BaSrBr4 (Pmc21) (element: Sr) was studied in r2SCAN+rVV10, harmonic, where its 1D u_rms(Sr) at 298 K (r2SCAN) equals 0.148 Å.
Within r2SCAN, harmonic, orthorhombic SrCaPb (Pnma) (element: Sr) is found to have a 1D u_rms(Sr) at 298 K (r2SCAN) of 0.126 Å.